DFT results

With CCSD(T)-corrected RPA+rSE//r²SCAN+rVV10, we obtain for AlMe3 adsorbed on β-Si3N4(0001) with 6.0 NH2 and 6.0 NH per nm² (coverage 0.67 per nm², intact) (remark: not checked against measurements; counts from the monomer, though the vapour can be largely dimers) an adsorption energy (negative if bound) of -1.39 eV.
Calculations on PhSH adsorbed on amorphous SiO2 with 4.1 F per nm² (coverage 0.69 × 10¹⁴ cm⁻², molecular state) with ωB97M-V//r²SCAN+rVV10 (remark: not checked against measurements; one small patch, and a learned potential made the glass; the surface is metastable, as it has a lower form) yield an adsorption energy (negative if bound) of -0.75 eV.
Calculations on adsorbed SiBr₄ on silicon-terminated MoSi₂(101̄1) (hexagonal polymorph) with r²SCAN+rVV10//rev-vdW-DF2 (remark: the same calculation in rev-vdW-DF2 missed its lab check) yield an adsorption energy (negative if bound) of -0.55 eV and a formation energy (against HBr(g), SiH4(g) and H2(g)) of -3.68 eV.
Calculations on CO adsorbed on CO-covered Ru(101̄5) (initial coverage 8.9 per nm²) (lateral cell area: 1.35 nm²) with RPBE//rev-vdW-DF2 (remark: the same calculation in rev-vdW-DF2 missed its lab check on clean surfaces; the layer rearranges into a higher form than its reference, and a lower one may exist; the search may have missed a lower arrangement of the layer) yield an adsorption energy (negative if bound) of -0.55 eV and a change in adsorption energy from the clean surface (positive if weaker) of 0.87 eV.
Calculations on MoF6 adsorbed on Mo(110) precovered with 10.7 F per nm² (1.12 nm² cell) with optB88-vdW//rev-vdW-DF2 (remark: the same calculation in rev-vdW-DF2 missed its lab check on clean surfaces; the layer rearranges into a higher form than its reference, and a lower one may exist; the layer has a lower arrangement that the search missed) yield an adsorption energy (negative if bound) of -1.93 eV and a change in adsorption energy from the clean surface (positive if weaker) of 0.88 eV.
With RPBE-D3//r²SCAN+rVV10, we obtain for tetramethylethylenediamine adsorbed on hydroxylated α-Al2O3(0001), with 15.3 bridging OH per nm² (coverage 0.73 × 10¹⁴ cm⁻², molecular state) (remark: not checked against measurements) an adsorption energy (negative if bound) of -1.15 eV.
Calculations on SiCl4 adsorbed on bare Re(0001) (coverage 0.95 per nm², intact) with r²SCAN+rVV10 (remark: this method missed its lab check; at best metastable, as a reacted form is lower in r2SCAN+rVV10) yield an adsorption energy (negative if bound) of -0.81 eV.
Calculations on SiMe3(OMe) adsorbed on Si(100)-(2×1), with one OH and one H on each dimer, and every OH on the same side of the row (coverage 0.85 × 10¹⁴ cm⁻², molecular state) with r²SCAN+rVV10 (remark: not checked against measurements) yield an adsorption energy (negative if bound) of -0.71 eV.
With r²SCAN+rVV10, we obtain for SiH₃(NiPr₂) adsorbed on monolayer WSe₂ (freestanding) (coverage 0.66 × 10¹⁴ cm⁻², molecular state) (remark: not checked against measurements) an adsorption energy (negative if bound) of -0.53 eV.
With rev-vdW-DF2//r²SCAN+rVV10, we obtain for Ru(EtCp)2 adsorbed on bare rutile TiO2(110) (coverage 0.87 per nm², intact) (remark: not checked against measurements; depends on the slab's thickness) an adsorption energy (negative if bound) of -0.99 eV.
Calculations on dicobalt hexacarbonyl tert-butylacetylene adsorbed on chlorinated monoclinic HfO2(-111), with 2.3 terminal Cl and 6.9 bridging Cl per nm² (coverage 0.76 × 10¹⁴ cm⁻², molecular state) with RPBE-D3//r²SCAN+rVV10 (remark: not checked against measurements) yield an adsorption energy (negative if bound) of -0.74 eV.
With r²SCAN+rVV10//rev-vdW-DF2, we obtain for HiPr-amd adsorbed on Co/Si-terminated CoSi2(110) (HiPr-amd: N,N'-diisopropylacetamidine) (remark: the same calculation in rev-vdW-DF2 missed its lab check) an adsorption energy (negative if bound) of -2.03 eV and a formation energy (against CH4(g), NH3(g) and H2(g)) of 5.57 eV.